orthorhombic NbMn (Cmmm) was studied in GGA-PBEsol, where its energy of formation equals 0.08 eV/atom.
Within r²SCAN, a (0001) slab of trigonal Pt2Ga3 (P-3m1) (15.8 Å slab) (remark: doubtful) is found to have a density of states within about 0.2 eV of the Fermi level of 0.207 states/eV per atom.
Within GGA-PBEsol, the neutral point defect Va_O in rutile GeO2 (P4_2/mnm) (O-rich limit, 24-atom supercell) is found to have a defect formation energy of 4.67 eV.
Within GGA-PBE, a (001) slab of huebnerite MnWO4 (7.5 Å slab) is found to have a net moment of 0.83 μB/atom.
C substituting for P in pyrite-type SiP2 (Pa-3) (1 in 16) was studied in GGA-PBEsol, where its density of states within about 0.4 eV of the Fermi level equals 0.176 states/eV per atom.
SbOBr (P4/nmm) was studied in SevenNet-l3i5+D3(BJ) (machine-learned potential), where its volume equals 20.0 Å³/atom.
Within GGA-PBEsol, a (100) slab of tetragonal PbZnPF (P4/nmm) (7.9 Å slab) is found to have an ionization energy of 4.71 eV.
Within GGA-PBE, tetragonal CrS2 (I-42d) is found to have a net moment of 0.67 μB/atom.
Within GGA-PBE, the point defect As_Si in B20 FeSi (1 out of 16) is found to have a lattice constant a of 4.478 Å, a mean distance from the doped site to its 13 nearest neighbours of 2.603 Å and a change in volume per atom of 0.923 %.
A neutral Pt vacancy (site 2 of 3) in CoPt3Si4 (Pm) (32-atom cell, from the pure elements) was studied in GGA-PBE, where its defect formation energy equals 2.12 eV.
Within RPBE, a (100) slab of orthorhombic Nb2VN3 (Pmn2_1) (5.8 Å slab) (remark: doubtful: it includes the strain energy of another functional's geometry) is found to have a surface energy of 2.54 J/m2.
When SiO2 (alpha, P3121) is measured, the formation enthalpy is -910.94 kJ/mol (298 K). orthorhombic SiO2 (Pna2_1) was studied in GGA-PBE, where its energy of formation equals -2.70 eV/atom.
Pt substituting for Ni (site 2 of 3) in Ni3CuAl4 (P4/mmm) (1 in 12) was studied in GGA-PBE (remark: doubtful: it includes the strain energy of another functional's geometry), where its substitution energy equals -0.66 eV.
Within GGA-PBEsol, a (010) slab of rhombohedral TaNbC2 (R-3m) (4.7 Å slab) is found to have a surface energy of 3.64 J/m2.
Within GGA-PBEsol, cubic NaLi7F8 (Fm-3m) is found to have a mean electron mass of 0.81 m_e.
A 2D form of Al8Te4Se3S was studied in GLLB-SC, where its calculated band gap equals 2.64 eV.
Within MACE-MPA-0 (machine-learned potential), As substituting for S (site 3 of 4) in GeSb2S4 (R3m) (1 in 16) (remark: doubtful: it includes the strain energy of another functional's geometry) is found to have a substitution energy of 0.87 eV.
Within HSE06@PBE, a (010) slab of monoclinic Cs2O6BrCl (Cm) (9.6 Å slab) is found to have a calculated band gap of 5.79 eV.
A 2D form of Bi4Te3S3 was studied in GGA-PBEsol, where its electron affinity equals 5.11 eV.
A (010) slab of orthorhombic HfTiSi2 (Pmc2_1) (10.3 Å slab) was studied in GGA-PBE, where its density of states within about 0.2 eV of the Fermi level equals 0.708 states/eV per atom.
A 2D form of Sn2SiGeSe4S4 was studied in PBEsol+D3(BJ), where its ionization energy equals 5.96 eV.
Within GGA-PBEsol, a (010) slab of orthorhombic Ta2O5 (Cmmm) (13.0 Å slab) is found to have a mean distance to the nearest neighbour of 1.929 Å, a distance between the film's outermost nuclei of 11.01 Å and a shortest distance between two atoms of 1.880 Å.
Within PBE+D3(BJ), a 2D form of trigonal Al2SeS (P3m1) (1 ML) is found to have a cleavage energy of 0.28 J/m2.
omega-phase Zr was studied in r²SCAN, where its density of states within about 0.2 eV of the Fermi level equals 0.892 states/eV per atom and its mean Fermi velocity equals 3.439 10⁵ m/s.
In the lab, the (110) surface of Ta (Im-3m) shows a work function of 4.8 eV (single crystal, (110) face, linear temperature fit extrapolated to 0 K, thermionic emission). A (110) slab of bcc Ta (18.5 Å slab) was studied in rVV10, where its work function equals 4.98 eV.
Within MACE-MPA-0 (machine-learned potential), a 2D form of monoclinic WVS4 (C2/m) (1 ML) (remark: doubtful: it includes the strain energy of another functional's geometry) is found to have an energy of formation of -0.85 eV/atom.
A sheet of As4Se3S3 was studied in GGA-PBE, where its energy of formation equals -0.12 eV/atom.
tetragonal HfTi2N3 (I4/mmm) was studied in AM05, where its density of states within about 0.2 eV of the Fermi level equals 0.354 states/eV per atom.
Within PET-OMAD-S (machine-learned potential), orthorhombic Ta2TiC3 (Immm) is found to have a volume of 10.6 Å³/atom.
The (11-20) surface of Al3PAs2 (P3m1) (8.0 Å film) was studied in PBE+D3(BJ) (remark: doubtful: it includes the strain energy of another functional's geometry), where its surface energy equals 0.98 J/m2.
A (010) slab of orthorhombic CaCdS2O8 (Amm2) (6.9 Å slab) was studied in revPBE+D3, where its ionization energy equals 7.21 eV.
Within r²SCAN+D3(BJ), a 2D form of monoclinic AlSe (C2/m) (2-layer) is found to have an electron affinity of 3.42 eV.